[r2SCAN meta-GGA] Ti3HfCN3 (space group Pm-3m, #221): bulk elastic modulus = 283 GPa